compound; symmetry; system; method; remark; result
silver aluminate (AgAlO₂); P6₃/mmc, #194; S_O center, dopant: S, 6.25%; r²SCAN; -; "unit-cell edge length a 2.909 Å; lattice parameter c 12.51 Å; ⟨dNN⟩ (dopant site, 4-fold coordination) 2.253 Å; per-atom volume change ΔV/V0 4.186 %"
Zr6AlO; R-3; (11-20) surface, 12.5 Å film; HISS; -; electron work function 3.7 eV
LiMgPdSn-type TiFeCoSn(110) slab; -; 4.2 Å thin film; PBEsol; -; magnetic moment 0.1 Bohr magnetons per atom
wolframite-type magnesium molybdate; -; Hf_Mo center, substitution level 1/4; PBEsol; -; energy of substitution 0.8 eV
fluorite-type nickel disilicide(311) slab; -; 9.8 Å thin film; PBEsol; -; surface energy σ 1.6 J m⁻²
Au₅Ag(10-10) slab; P-62m, #189; 12.9 Å thin film; r²SCAN; -; "⟨dNN⟩ 2.797 Å; separation of the film's two opposite outermost atomic planes 11.33 Å; shortest interatomic contact 2.728 Å"
A15 Mo3Pt; Pm-3n; Zn substituting for Mo, 1 in 24; rev-vdW-DF2; -; density of states within about 0.4 eV of the Fermi energy 0.959 states/eV per atom
Si₃GeC₆; Cm, #8; -; optB86b-vdW; doubtful: it includes the strain energy of another functional's geometry; ΔHf 0.3 eV per atom
SrGaSiH(11-20) slab; P3m1, #156; 4.2 Å thin film; PBEsol; -; electron affinity χ 3.3 eV
Mg₅RhAg; P4/mmm, #123; V_Rh⁰ center, 28-site supercell; HSE06; -; density of states within about 0.4 eV of the Fermi energy 0.367 states/eV per atom
Be₂Si₂P₃As; C2, #5; Te_As center, substitution level 1/6; PET-OMAD-S+D3(BJ) (machine-learned potential); -; energy of substitution 0.6 eV
Ti₅WRu₆(001) slab; Immm, #71; 6.5 Å thin film; GAM; -; electron work function 4.3 eV